Computed values

At the r2SCAN meta-GGA level, lanthanum iridium iodide (La2IrI2) (space group R-3m) (remark: the magnetic order is undecided) shows a maximum local moment m_max of 0.10 μ_B, a μ0M of 0.05 T and a magnitude of the spin polarization at the Fermi level of 6 %.
At the r²SCAN+rVV10 level, ordered WTe1.75Se0.25 (space group P6_3mc) shows a bulk modulus of 41 GPa.
According to r2SCAN meta-GGA, TiMoB2 (space group Amm2) has a ΔHf of -0.9 eV atom⁻¹.
According to r2SCAN meta-GGA, Zr2W3Re intermetallic (space group R-3m) has a G-modulus of 96 GPa and a modulus of elasticity of 254 GPa.
At the r2SCAN meta-GGA level, RbKU2O6 (space group Fm-3m) shows a net magnetization of 0.0 μB per atom.
According to r2SCAN meta-GGA, manganese aluminum boride (Mn4AlB4) (space group Immm) has a G-modulus of 152 GPa and a modulus of elasticity of 345 GPa.
According to r²SCAN+U, calcium vanadium oxide (Ca3VO4) (space group Cmmm) has a G-modulus of 89 GPa and a modulus of elasticity of 218 GPa.
At the r²SCANh level, calcium copper zinc oxide (Ca7CuZn8O16) (space group P2_1) shows a crystal density of 5.01 g/cm³ and an energy above the lowest-energy combination of other phases of 71 meV atom⁻¹.